Simulation summary

We ran r2SCAN-D4/SMD//B3LYP-D4 on the aqueous cleavage of the Al-O bond of Al(OH)2(H2O)-OSi(OH)3 (a cluster model of a silicate of Al) by HF2⁻ (3 further explicit waters, etchant at 1 mol/L, a path on which the metal first binds the new group) (remark: this method missed its lab check; in ωB97M-V/SMD it lies below a neighboring minimum, so is no barrier from that side; includes the metal's uptake of water; the metal may hold too few waters; forms with a further bridge, which can be much lower, were left out) and found that its Gibbs energy of the fourth transition state relative to the separated reactants (Al-O breaks, 25 °C) is -54.6 kJ/mol.
We ran ωB97M-V/SMD//B3LYP-D4 on the cleavage of the Sn–O bond in the tin-oxo resist model cluster Sn(CH3)(OH)2-OSn(OH)2CH3 by aqueous HF (3 additional explicit H₂O, etchant at 1 mol L⁻¹, path starting with binding of the new group at the metal center) (remark: this method missed its lab check; no saddle was found, so a constrained structure stands in for it; includes the metal's uptake of water; the metal may hold too few waters; forms with a further bridge, which can be much lower, were left out) and found that its Gibbs energy of the fourth transition state relative to the separated reactants (Sn-O breaks, 25 °C) is -1.5 kJ/mol.
We ran r2SCAN-D4/SMD//B3LYP-D4 on the aqueous oxidation of the Si-Si bond of SiH(SiH3)F-SiH3 (a cluster model of silicon) by HO2⁻ (3 further explicit waters, etchant at 1 mol/L, multistep oxidation) (remark: this method missed its lab check) and found that its Gibbs energy of the fourth transition state relative to the separated reactants (Si-O forms, Si-Si breaks, O-O breaks and H transfer, 25 °C) is -35.8 kJ/mol and its Gibbs energy of the product complex relative to the separated reactants (25 °C) is -535.8 kJ/mol.
We ran r2SCAN-D4/SMD//B3LYP-D4 on the aqueous cleavage of the Si-Ge bond of Si(OSiH3)3-GeH3 (a cluster model of SiGe under its native oxide) by F⁻ (extra explicit waters: 3, etchant: 1 M, mechanism: associative) (remark: this method missed its lab check) and found that its Gibbs energy of the fourth transition state relative to the separated reactants (H transfer, 25 °C) is 21.4 kJ/mol and its Gibbs energy of the product complex relative to the separated reactants (25 °C) is -70.7 kJ/mol.
When the aqueous oxidation of the Ga-P bond of GaCl2(H2O)-PH2 (a cluster model of GaP) by H2O2 (3 further explicit waters, etchant at 1 mol/L, multistep oxidation) is calculated with LC-ωPBE-D3(BJ)/SMD//B3LYP-D4 (remark: this method missed its lab check; includes the metal's uptake of water; the metal may hold too few waters), the Gibbs energy of the fourth transition state relative to the separated reactants (Ga-P breaks, 25 °C) is -308.6 kJ/mol and the Gibbs energy of the product complex relative to the separated reactants (25 °C) is -343.7 kJ/mol.
When In–As bond cleavage in In(OH)2(H2O)-AsH2 (a cluster model of InAs) by H2SO4 in aqueous solution (1 M pre-complexed etchant, +3 explicit H2O, new metal-ligand bond forms first) is calculated with LC-ωPBE-D3(BJ)/SMD//B3LYP-D4 (remark: this method missed its lab check; no saddle was found, so a constrained structure stands in for it; includes the metal's uptake of water; the metal may hold too few waters), the Gibbs energy of the fourth transition state relative to the separated reactants (In-As breaks, 25 °C) is -18.0 kJ/mol.
When the aqueous cleavage of the Sb-O bond of Sb(OH)2-OSb(OH)2 (a cluster model of the native oxide of a III-V compound of Sb) by acid hydrolysis with H3O⁺ (extra explicit waters: 3, etchant: 1 M, mechanism: associative) is calculated with PBE0-D3(BJ)/SMD//B3LYP-D4 (remark: this method missed its lab check; no saddle was found, so a constrained structure stands in for it; in ωB97M-V/SMD it lies below a neighboring minimum, so is no barrier from that side; probably too high, as the hydronium must stay beside the bond), the Gibbs energy of the fourth transition state relative to the separated reactants (Sb-O breaks, 25 °C) is 14.2 kJ/mol.
When acid hydrolysis of the Si–N bond in the silicon nitride cluster model Si(NH2)F2-N(SiH3)2 by H3O⁺ in aqueous solution (extra explicit waters: 3, etchant: 1 M, mechanism: associative) is calculated with r2SCAN-D4/SMD//B3LYP-D4 (remark: this method missed its lab check), the Gibbs energy of the fourth transition state relative to the separated reactants (Si-N breaks, 25 °C) is 10.0 kJ/mol and the Gibbs energy of the product complex relative to the separated reactants (25 °C) is -52.6 kJ/mol.